Computed values

According to DFT-PBEsol, TiO2 (titanium dioxide) in P42/nmc (remark: doubtful: the cell is unstable against strain in DFT) has a c11 of 299.2 GPa, a c12 of 330.9 GPa, a c13 of 67.42 GPa, a c33 of 193.7 GPa and a c44 of -152.0 GPa.
At the SevenNet-0 (machine-learned potential) level, intermetallic RuCu in P4/mmm shows a c11 of 258.9 GPa, a c12 of 300.6 GPa, a c13 of 151.9 GPa, a c33 of 236.6 GPa and a c44 of 41.81 GPa.
At the DFT-PBEsol level, Mg4As2Se in P-6m2 (remark: doubtful: the cell is unstable against strain in DFT) shows a c11 of 65.50 GPa, a c12 of 43.27 GPa, a c13 of 18.71 GPa, a c33 of 86.73 GPa and a c44 of -12.50 GPa.
At the PET-MAD-S 1.6 (machine-learned potential) level, cadmium tin sulfide (CdSnS2) in I4/mcm shows a c11 of 15.18 GPa, a c12 of 1.33 GPa, a c13 of 3.94 GPa, a c33 of 60.74 GPa and a c44 of 1.40 GPa.
According to SevenNet-l3i5 (machine-learned potential), TiSn2N2O in I4/mmm has a c11 of 156.1 GPa, a c12 of 12.80 GPa, a c13 of 24.32 GPa, a c33 of 59.83 GPa and a c44 of -31.13 GPa.
At the DFT-PBEsol level, cubic Ag2O in Pn-3m shows a c11 of 89.38 GPa, a c12 of 87.21 GPa and a c44 of -2.11 GPa.
At the DFT-r2SCAN level, TiRh2Al in P4/mmm (remark: doubtful: the cell is unstable against strain in DFT) shows a c11 of 318.5 GPa, a c12 of 140.5 GPa, a c13 of 168.6 GPa, a c33 of 296.2 GPa and a c44 of 100.8 GPa.
According to SevenNet-l3i5 (machine-learned potential), cesium lithium oxide (CsLi3O2) in P-3m1 has a c11 of 17.26 GPa, a c12 of 17.59 GPa, a c13 of 8.78 GPa, a c33 of 11.27 GPa and a c44 of 4.79 GPa.
At the SevenNet-l3i5 (machine-learned potential) level, Mo2GeSn in P3m1 shows a c11 of 102.6 GPa, a c12 of 130.0 GPa, a c13 of 78.73 GPa, a c33 of 149.0 GPa and a c44 of 30.73 GPa.
At the DFT-PBE level, fcc niobium (remark: doubtful: the cell is unstable against strain in DFT) shows a c11 of -17.53 GPa, a c12 of 255.6 GPa and a c44 of -51.60 GPa.
At the DFT-PBEsol level, SrClI in F-43m (remark: doubtful: the cell is unstable against strain in DFT) shows a c11 of 55.57 GPa, a c12 of 16.00 GPa and a c44 of -8.10 GPa.
According to DFT-r2SCAN, tantalum germanide (TaGe) in F-43m (remark: doubtful: the cell is unstable against strain in DFT) has a c11 of 111.8 GPa, a c12 of 90.65 GPa and a c44 of -6.61 GPa.
According to MACE-MPA-0 (machine-learned potential), scandium gallium aluminum selenide (ScGa2AlSe6) in R3 has a c11 of 66.35 GPa, a c12 of 60.56 GPa, a c13 of 24.13 GPa, a c33 of 69.41 GPa and a c44 of -10.57 GPa.
According to MACE-MPA-0 (machine-learned potential), intermetallic Ni2PdSn in Fm-3m has a c11 of 155.9 GPa, a c12 of 156.8 GPa and a c44 of 87.02 GPa.
At the CHGNet 0.3.0 (machine-learned potential) level, ZnCd in Pm-3m (at 1 GPa) shows a c11 of 79.47 GPa, a c12 of 79.37 GPa and a c44 of 0.87 GPa.
At the PET-OMAD-S (machine-learned potential) level, Zr5SiN8 in R-3m shows a c11 of 306.8 GPa, a c12 of 201.9 GPa, a c13 of 143.9 GPa, a c33 of 293.2 GPa and a c44 of -14.74 GPa.